DFT results

1. c-Si, C$_{\mathrm{Si}}$–S$_{\mathrm{Si}}$ center, C3v-symmetric defect, net charge +1: PBEsol at r2SCAN's lattice mean distance from C to 3 Si neighbours (for the defect's C, 64-site cell, one k-point) 1.891 Å, mean distance from S to 3 Si neighbours (for the defect's S, 64-site cell, one k-point) 2.313 Å